Calculated properties

| formula | space group | functional | energy of formation [eV per atom] |
|---|---|---|---|
| sulvanite-type Cu3NbTe4 | P-43m | DFT-PBE | -0.29 |